DFT results

According to ωB97M-V/SMD//B3LYP-D4, the intermediate species in Y–O bond rupture via HF attack on YF₂(H₂O)-OY(OH)₂(H₂O) (a molecular model of Y₂O₃) in aqueous medium (3 further explicit waters, etchant at 1 mol/L, a path on which the metal first binds the new group; at this point: with the bond whole and a new group other than water on the metal) has a Wiberg bond order between the central Y and the leaving O of 0.45, an IAO net charge q(Y) of the central atom of 1.49 e and an IAO-derived partial atomic charge on the O being displaced of -0.84 e.